Calculated properties

Q: What does PET-OMat-S (machine-learned potential) give for NbTi₂MoS₈ (P6̄m2, no. 187) (remark: doubtful: it includes the strain energy of another functional's geometry)?
A: The energy of formation is -1.0 eV per atom.

Q: What does PBEsol give for MgTaO₃ (Pm3̄m, no. 221)?
A: The bulk modulus is 208 GPa.